With PBE0-D3(BJ)//ωB97X-D3(BJ), we obtain for the gas-phase dissociative electron attachment e⁻ + TaCl4(OAc) → TaCl4⁻ + OAc (remark: not checked against measurements; a ground state's spin is unsure) a 0 K thermochemical limit for the reaction of 2.34 eV.
With B2GP-PLYP-D3(BJ)//ωB97X-D3(BJ), we obtain for dissociative electron attachment to gas-phase CrI₂ yielding CrI⁻ + I (remark: not checked against measurements; a ground state's spin is unsure) a 0 K thermochemical limit for the reaction of 1.10 eV.
With PBE0-D3(BJ)//ωB97X-D3(BJ), we obtain for dissociative electron attachment to gas-phase SiBr₂I yielding I⁻ and SiBr₂ (remark: not checked against measurements) a 0 K thermochemical limit for the reaction of -1.31 eV.
With PBE0-D3(BJ)//ωB97X-D3(BJ), we obtain for the gas-phase ion-pair formation e⁻ + LaCp2 → LaCp⁺ + Cp⁻ + e⁻ (remark: not checked against measurements) a 0 K thermochemical limit for the reaction of 7.23 eV.
Calculations on dissociative electron ionisation of an isolated SnF₂(NH₂) molecule into SnF₂⁺, neutral NH₂ and 2 outgoing electrons with PBE0-D3(BJ)//ωB97X-D3(BJ) (remark: not checked against measurements) yield a 0 K thermochemical limit for the reaction of 12.03 eV.
Calculations on the gas-phase dissociative electron attachment e⁻ + InMe2(hfac) → InMe(hfac)⁻ + CH3 (hfac: hexafluoroacetylacetonato) with ωB97M-V//ωB97X-D3(BJ) (remark: not checked against measurements) yield a 0 K thermochemical limit for the reaction of 0.52 eV.
With ωB97M-V//ωB97X-D3(BJ), we obtain for the gas-phase dissociative electron attachment e⁻ + Hthd → (CH3)3CC(OH)CHCO + tBu⁻ (parent molecule: 2,2,6,6-tetramethyl-3,5-heptanedione (enol)) (remark: not checked against measurements) a 0 K thermochemical limit for the reaction of 3.72 eV.
Calculations on the gas-phase electron–H₂O collision process yielding the OH⁺ fragment ion, a neutral H atom and 2 free electrons with B2GP-PLYP-D3(BJ)//ωB97X-D3(BJ) (remark: not checked against measurements) yield a 0 K thermochemical limit for the reaction of 17.85 eV.
With r2SCAN-D4//ωB97X-D3(BJ), we obtain for the gas-phase dissociative ionization e⁻ + SiH2(py) → SiH(py)⁺ + H + 2 e⁻ (py: pyridine) (remark: not checked against measurements) a 0 K thermochemical limit for the reaction of 9.17 eV.
Calculations on the gas-phase ion-pair formation e⁻ + Ta(NtBu)(OH) → Ta(NtBu)⁺ + OH⁻ + e⁻ with B2GP-PLYP-D3(BJ)//ωB97X-D3(BJ) (remark: not checked against measurements; a ground state's spin is unsure) yield a 0 K thermochemical limit for the reaction of 10.10 eV.
Calculations on the gas-phase dissociative ionization e⁻ + CuCl(thf) → CuCl + THF⁺ + 2 e⁻ (thf: tetrahydrofuran) with r2SCAN-D4//ωB97X-D3(BJ) (remark: not checked against measurements) yield a 0 K thermochemical limit for the reaction of 10.52 eV.
Calculations on the gas-phase dissociative ionization e⁻ + MoCl3(NEtMe) → MoCl2(NEtMe)⁺ (rearranged) + Cl + 2 e⁻ with ωB97M-V//ωB97X-D3(BJ) (remark: not checked against measurements) yield a 0 K thermochemical limit for the reaction of 11.07 eV.